VCrAl (space group P3m1); DFT-r2SCAN; Im ε_inter at ħω = 3 eV 22; Im ε_inter at ħω = 5 eV 9.0